gaseous Zr(SH), name: (sulfanyl)zirconium | ωB97M-V//ωB97X-D3(BJ) (remark: a ground state's spin is unsure; the neutral has a lower form) | energy change of the cation on relaxation from the neutral geometry -0.10 eV
gaseous MoCl4(NCMe), name: (acetonitrile)tetrachloromolybdenum | ωB97M-V//ωB97X-D3(BJ) | energy change of the cation on relaxation from the neutral geometry -0.18 eV | ΔE_relax (anion, neutral geometry → anion geometry) -0.83 eV
gaseous Si(NMe2)(OH), name: (dimethylamido)(hydroxo)silicon | ωB97M-V//ωB97X-D3(BJ) | energy change of the cation on relaxation from the neutral geometry -0.48 eV
gaseous c-C5HF7, name: 1,3,3,4,4,5,5-heptafluorocyclopentene | ωB97M-V//ωB97X-D3(BJ) | energy change of the cation on relaxation from the neutral geometry -0.44 eV
gaseous TiCp2Cl, name: chlorobis(cyclopentadienyl)titanium | ωB97M-V//ωB97X-D3(BJ) | energy change of the cation on relaxation from the neutral geometry -0.06 eV | ΔE_relax (anion, neutral geometry → anion geometry) -0.24 eV
gaseous BCl2(NCO), name: dichloro(isocyanato)borane | ωB97M-V//ωB97X-D3(BJ) | energy change of the cation on relaxation from the neutral geometry -0.33 eV
gaseous Cu(hfac), name: (hexafluoroacetylacetonato)copper | ωB97M-V//ωB97X-D3(BJ) | energy change of the cation on relaxation from the neutral geometry -0.43 eV | ΔE_relax (anion, neutral geometry → anion geometry) -0.50 eV
gaseous BF(OH2), name: aquafluoroboron | ωB97M-V//ωB97X-D3(BJ) (remark: the neutral has a lower form) | energy change of the cation on relaxation from the neutral geometry -2.54 eV
gaseous ZrF4(PMe3), name: tetrafluoro(trimethylphosphine)zirconium | ωB97M-V//ωB97X-D3(BJ) | energy change of the cation on relaxation from the neutral geometry -1.39 eV
gaseous SiMe2Br2, name: dibromodimethylsilane | ωB97M-V//ωB97X-D3(BJ) | energy change of the cation on relaxation from the neutral geometry -0.69 eV
gaseous HfOBr, name: bromooxohafnium | ωB97M-V//ωB97X-D3(BJ) | energy change of the cation on relaxation from the neutral geometry -0.12 eV | ΔE_relax (anion, neutral geometry → anion geometry) -0.08 eV
gaseous Ag(NH3), name: amminesilver | ωB97M-V//ωB97X-D3(BJ) | energy change of the cation on relaxation from the neutral geometry -0.19 eV | negative of the anion's reorganization energy from the neutral geometry (anion fragments into a loose complex) -0.62 eV
gaseous Ir(acac)(CO), name: (acetylacetonato)(carbonyl)iridium | ωB97M-V//ωB97X-D3(BJ) | energy change of the cation on relaxation from the neutral geometry -0.16 eV | ΔE_relax (anion, neutral geometry → anion geometry) -0.47 eV
gaseous InMe(acac), name: (acetylacetonato)(methyl)indium | ωB97M-V//ωB97X-D3(BJ) | energy change of the cation on relaxation from the neutral geometry -1.22 eV | ΔE_relax (anion, neutral geometry → anion geometry) -0.57 eV
gaseous SnMe3(SiMe3), name: trimethyl(trimethylsilyl)tin | ωB97M-V//ωB97X-D3(BJ) | energy change of the cation on relaxation from the neutral geometry -0.82 eV
gaseous TaCl3Br, name: bromotrichlorotantalum | ωB97M-V//ωB97X-D3(BJ) | energy change of the cation on relaxation from the neutral geometry -0.45 eV